SrRhGe3 (I4mm), (100) surface, 4.4 Å film
functional: DFT (r2SCAN)
mean density of states in a window of roughly ±0.2 eV centred on E<sub>F</sub>: 0.614 states/eV per atom

zirconium titanium sulfide ZrTiS<sub>4</sub>, Nb replacing Zr (Nb<sub>Zr</sub>) in a sheet, 1 in 6
functional: DFT (r2SCAN)
length of lattice vector a: 3.537 Å
lattice parameter b: 6.123 Å
separation of the outermost nuclei along the surface normal: 2.920 Å
doped-site bond distance d<sub>avg</sub>, averaged over the 6 nearest neighbours: 2.465 Å
per-atom area change ΔA/A<sub>0</sub>: -1.599 %

ScSb<sub>5</sub>Se<sub>6</sub>Te<sub>3</sub> (No. 8), two-dimensional (2D) nanosheet, 1 layer
functional: HISS
remark: doubtful
VBM depth below vacuum: 5.13 eV

Sc-Pd-Ag compound Sc<sub>3</sub>PdAg<sub>2</sub> (No. 123), (101) surface, 9.5 Å film
functional: PET-OMat-S (machine-learned potential)
surface energy: 1.19 J m⁻²

Ge<sub>5</sub>Si<sub>2</sub>C (No. 6), neutral C vacancy (V<sub>C</sub>), 32-atom cell
functional: hybrid DFT (HSE06)
mean density of states in a window of roughly ±0.4 eV centred on E<sub>F</sub>: 0.145 states/eV per atom

nickel aluminum phosphide NiAlP, thin (110)-oriented layer, about 12 Å thick (on the ordered crystal's own axes), with Tl for the outermost Al
functional: SOGGA
WF: 4.03 eV

palladium thallium selenide Pd<sub>2</sub>TlSe<sub>3</sub> (No. 164), Al replacing Tl (Al<sub>Tl</sub>), 25% Al
functional: DFT (PBEsol)
calculated HOMO-LUMO energy gap ΔE<sub>HL</sub>: 0.000 eV

yttrium aluminum oxide Y<sub>4</sub>Al<sub>2</sub>O (No. 139), (100) surface, 11.4 Å film
functional: SOGGA
WF: 3.00 eV

Hf-Pt-Au compound Hf<sub>2</sub>PtAu (No. 11), (100) surface, 10.2 Å film
functional: hybrid DFT (HSE06)
remark: doubtful: it includes the strain energy of another functional's geometry
surface energy: 1.73 J m⁻²

Rh-Pt-Pd-Ga compound RhPtPd<sub>2</sub>Ga<sub>2</sub> (No. 26)
functional: DFT (PBEsol)
remark: without LO-TO splitting
top zone-centre optical mode: 242 cm^-1

Zr3RuFe2 (P4/mmm)
functional: DFT (PBEsol)
mean density of states in a window of roughly ±0.4 eV centred on E<sub>F</sub>: 0.571 states/eV per atom
spin polarization ratio near the Fermi energy: 15.21 %
largest atomic spin magnetic moment: 0.268 μB

NiCuC<sub>4</sub>N<sub>4</sub>, neutral C on the N site (C<sub>N</sub>) in a sheet, 20-atom cell
functional: DFT (PBEsol)
total spin magnetic moment of the cell: 1 μB
largest atomic spin magnetic moment: 0.621 μB

PtSSe (Cm)
functional: optB86b-vdW
calculated HOMO-LUMO energy gap ΔE<sub>HL</sub>: 0.092 eV

Ni-Ag-Cu compound NiAgCu<sub>3</sub> (No. 160), (11-20) surface, 6.5 Å film
functional: r²SCAN+rVV10
WF: 4.38 eV

Hf-Ni-Zn-Al compound Hf<sub>2</sub>Ni<sub>4</sub>ZnAl (No. 164)
functional: DFT (PBEsol)
mean atomic volume: 13.9 Å^3/atom

La-Pt-Pd-Sn compound La<sub>2</sub>Pt<sub>3</sub>PdSn<sub>2</sub> (No. 156), (11-20) surface, 9.2 Å film
functional: hybrid DFT (HSE06)
mean density of states in a window of roughly ±0.2 eV centred on E<sub>F</sub>: 0.458 states/eV per atom

SrRuPb2O6 (P21/c)
functional: DFT (PBEsol)
mean atomic volume: 14.4 Å^3/atom

Ni3AuSn6 (R-3m)
functional: hybrid DFT (HSE06)
remark: doubtful: it includes the strain energy of another functional's geometry
ΔH<sub>f</sub>: -0.21 eV per atom

AgSn4Se5 (I4/m), (110) surface, 13.0 Å film
functional: r²SCAN+D3(BJ)+SOC
mean density of states in a window of roughly ±0.2 eV centred on E<sub>F</sub>: 0.327 states/eV per atom

magnesium cadmium zinc sulfide Mg<sub>3</sub>Cd<sub>3</sub>Zn<sub>2</sub>S<sub>8</sub> (No. 81), neutral Zn vacancy (V<sub>Zn</sub>) (site 2 of 2), 32-atom cell, from the pure elements
functional: WC
remark: doubtful: it includes the strain energy of another functional's geometry
defect formation energy: 4.59 eV

scandium palladium telluride ScPd<sub>5</sub>Te (No. 123)
functional: PBEsol+DMFT
long-time d-shell moment in the paramagnet (maximum over sites): 0.017 μB
max. d-shell μ<sub>inst</sub>: 0.669 μB

cesium thallium bromide CsTlBr<sub>2</sub> (No. 166), Te replacing Br (Te<sub>Br</sub>), 1 in 14
functional: DFT (r2SCAN)
length of lattice vector a: 4.947 Å
c-axis lattice parameter: 24.28 Å
doped-site bond distance d<sub>avg</sub>, averaged over the 6 nearest neighbours: 3.561 Å
relative change in volume per atom: 0.439 %

rubidium lithium zinc oxide RbLiZnO<sub>2</sub> (No. 12)
functional: HSE03
electron effective mass: 0.36 m0

YScSe2 (R3m), (11-20) surface, 5.7 Å film
functional: DFT (r2SCAN)
surface energy: 0.99 J m⁻²

lanthanum cobalt carbide LaCoC (No. 14), (010) surface, 6.2 Å film
functional: DFT (r2SCAN)
average nearest-neighbor distance: 2.041 Å
distance between the top and bottom atomic planes of the slab: 5.101 Å
shortest interatomic contact: 1.730 Å

alpha-TeO2 (P41212), Ru substituting for Te, 1 in 8
functional: RS-DDH
calculated maximum bandgap in the neighbourhood of the Fermi energy: 2.184 eV
calculated HOMO-LUMO energy gap ΔE<sub>HL</sub>: 2.184 eV
total spin magnetic moment of the cell: 2 μB
largest atomic spin magnetic moment: 1.565 μB
measured: undoped TeO2 (α, P41212): optical gap = 3.75 eV

Ta-Mo compound Ta<sub>5</sub>Mo (No. 164), (10-10) surface, 15.9 Å film
functional: DFT (r2SCAN)
average nearest-neighbor distance: 2.766 Å
distance between the top and bottom atomic planes of the slab: 14.52 Å
shortest interatomic contact: 2.637 Å

sodium niobium vanadium sulfide Na<sub>2</sub>NbVS<sub>4</sub> (No. 187), Ti replacing vanadium (Ti<sub>V</sub>), 1 in 4
functional: PBEsol+DMFT
remark: doubtful: differences from other cells or methods may come from unequal k-meshes, smearings or other settings
long-time d-shell moment in the paramagnet (maximum over sites): 0.623 μB
max. d-shell μ<sub>inst</sub>: 1.970 μB

Ag<sub>2</sub>BrCl<sub>3</sub> (No. 6)
functional: rVV10
ΔH<sub>f</sub>: -0.52 eV per atom

tantalum molybdenum selenide TaMoSe<sub>4</sub> (No. 8), two-dimensional (2D) nanosheet, 1 layer
functional: rVV10
energy of cleavage: 0.48 J m⁻²

InGa3Al2N6 (P31m), (10-10) surface, 9.6 Å film
functional: DFT (LDA)
remark: doubtful: it includes the strain energy of another functional's geometry
surface energy: 2.23 J m⁻²

Ba-Mg-Ag compound Ba<sub>3</sub>MgAg<sub>2</sub> (No. 123), (110) surface, 11.4 Å film
functional: MS-B86bl
remark: doubtful: it includes the strain energy of another functional's geometry
surface energy: 0.35 J m⁻²